Computed values

- MnP-type nickel monosilicide: r2SCAN ρ_calc 6.06 g cm⁻³, formation energy with respect to competing phases -28 meV/atom, cohesive energy 5.14 eV/atom, electronic DOS g(E_F) 0.25 per eV per atom [experiment: density 5.97 g/cm³ (orthorhombic, calculated from X-ray lattice constants)]
- Y2ThRu6 in C2/c: r2SCAN calculated energy gap 0.00 eV
- NdScTe2 in R-3m: r2SCAN (remark: 4f moments left out) net magnetization 0.00 Bohr magnetons per atom
- V2MoSi in P42/mmc, (001) surface: r2SCAN vacuum work function 3.88 eV
- MgAu2O4 in C2/c: r²SCAN with the gap of HSE06, with independent particles k_film(193 nm) 1.41, film refractive index at 193 nm 2.05
- In2Si2O7 in C2/m: a calculation of effective masses (r²SCAN on HSE06's structure, without spin-orbit coupling) energy separation to the next band at the valence band maximum 0.40 eV
- Bi2Ti2O7 (bismuth pyrotitanate) in P2_12_12_1: r²SCANh net magnetization 0.00 Bohr magnetons per atom
- Zn2InSbO6 in R3, temperature: 300, bands: hse06, carriers: electrons, doping: 19: r²SCAN's bands fitted to HSE06's (with spin-orbit coupling) SOC-included HSE06 gap of the input bands 3.11 eV